Calculated properties

Formula, Symmetry, Method, Density of states N(E) averaged over approximately EF ± 0.4 eV [states/eV per atom], Spin polarisation in the vicinity of the Fermi level [%], Maximum local spin moment [Bohr magnetons]
Co3RhAg2Cu2, "P1, #1", LDA, 1.036, -51.67, 1.586